Simulation summary

Within RPBE on r²SCAN+rVV10 geometries, an MFM capacitor at V = 0 (film: Pca21 HfO$_{2}$ (001), both electrodes: VN (111) with V termination) (8-cation-layer film, NaCl-type VN coherently strained to it, single domain, atomically abrupt interfaces, cubic fluorite as the polarization reference) (remark: not checked against measurements) is found to have an out-of-plane electric field in the film (negative when opposite to the polarization) of 1.8 MV/cm.